Computed values

single gas-phase pair of neutral Bi atoms, lowest-energy state found, zero impact parameter, as a function of c.m. collision energy by scalar-relativistic ωB97M-V (remark: not checked against measurements) → distance of closest approach (at 300 eV) 1.100 Å, distance of closest approach (at 1000 eV) 0.835 Å, distance of closest approach (at 3000 eV) 0.620 Å
one adsorbed F atom on an Ru(0001) substrate by PBEsol (remark: not checked against measurements) → adsorption energy from the free atom (negative if bound) -4.410 eV
gas-phase reaction ZnF2 + H2O → ZnF(OH) + HF by CCSD(T)//PBE0-D3(BJ) (remark: not checked against measurements) → reaction enthalpy at 298 K 19.6 kJ/mol
a shorted capacitor of tetragonal (P4mm) PbTiO3 (001) between Ir(001) electrodes, 17 cation planes thick, ending in TiO2, fcc Ir strained to fit the film, abrupt single-domain model by r²SCAN+rVV10 (remark: not checked against measurements; carriers spilled into the film in r2SCAN+rVV10, so barriers and fields reflect a pinned band edge, not the interface) → out-of-plane zero-field polarization of the structure in the film's middle 77.1 μC/cm², electric displacement field in the film's middle 75.4 μC/cm²
wz-Zn<sub>0.67</sub>Mg<sub>0.33</sub>O with 2.08% of the O sites vacant and no compensating defects, unstressed, disorder represented by a single Zn<sub>32</sub>Mg<sub>16</sub>O<sub>47</sub> quasirandom cell by HSE06 (remark: not checked against measurements) → lattice constant a 3.248 Å, lattice constant c 5.168 Å
loss of one Cl atom from adsorbed SiClI to the surface, forming SiI* and Cl*, on Si-terminated TaSi<sub>2</sub>(10-12) by rev-vdW-DF2 → Cl-Si distance in the transition state (breaking bond) 2.75 Å, magnitude of the transition state's imaginary frequency (rigid slab) 146 cm-1, net Bader charge on the adsorbate in the transition state -0.59 e, zero-point correction to the forward barrier -0.01 eV
hydroxylated MgO(111), with 13.1 bridging OH per nm², gain peak (mostly the O-H stretch of weakly hydrogen-bonded OH bonded to Hf and three Mg) in the infrared difference spectrum (after less before, reacting groups only, field normal to the surface, 20 cm-1 line width) of the step O-H* + HfCl4 → O-HfCl3* + HCl, 0.9 nm² cell by r²SCAN+rVV10 (remark: not checked against measurements; the product may have lower forms) → infrared intensity gained (per cell, as that of one line of the same height) 3.5 km/mol
reaction 6 Al(CH3CH(CH2)CH3)3(g) + 1/2 [ScI3]2(g) → Al3Sc(s) + 3 Al(CH3CH(CH2)CH3)2I(g) + 12 CH3C(CH2)CH3(g) + 6 H2(g) by rev-vdW-DF2 (remark: this method missed its lab check, putting depositions too far uphill) → electronic reaction energy 8.05 eV, reaction free energy with each gas at 1 bar (200 °C) -3.92 eV, reaction free energy with each gas at 1 bar (300 °C) -6.05 eV, reaction free energy with each gas at 1 bar (400 °C) -8.19 eV